Calculated properties

Compound & System & Method & Remark & Result \\
\hline
amorphous Si3N4 & one Ne atom, at one cell's bottleneck, in a ring of 5 Si and 5 N atoms, centred 1.28 Å from the nearest atom of the undisturbed glass, closest contact Ne to Si 2.08 Å, at the transition state & r²SCAN+rVV10 & a learned potential made the glass; bonds of the glass change & highest harmonic frequency from the guest-only partial Hessian 540 cm-1; guest harm. vib. freq. (2nd highest, glass fixed) 330 cm-1 \\
AlN (amorphous) & one H2O molecule, lowest-energy interstitial site of one cell, centre 1.77 Å from the nearest pristine host atom, shortest contact with the host H···N 1.47 Å, static configuration & r²SCAN+rVV10 & a learned potential made the glass; bonds of the glass change; for the intact gas, which may also react with the glass & highest harmonic frequency from the guest-only partial Hessian 2860 cm-1; guest harm. vib. freq. (2nd highest, glass fixed) 2010 cm-1; harmonic wavenumber ν̃ of the 3rd highest guest mode in a rigid glass matrix 1640 cm-1; 4th highest harmonic frequency from the guest-only partial Hessian 1260 cm-1; 5th highest harmonic frequency from the guest-only partial Hessian 1020 cm-1; 6th highest harmonic frequency from the guest-only partial Hessian 910 cm-1 \\